Calculations on an ordered monolayer of the carboxylic acid C12H22O2 (R-COOH → RCOO* + ½ H2, R = undec-10-enyl) on bare Cu(111) (4.55 molecules per nm², 1 per cell) with rev-vdW-DF2 (remark: not checked against measurements) yield a SAM formation energy per molecule vs the unfunctionalized surface and gas-phase precursor (negative if exothermic) of -1.41 eV, an energy change per unit area on reaction of the gas with the uncoated surface (negative if energy is released) of -6.4 eV/nm² and a work function of the bare surface of 5.06 eV.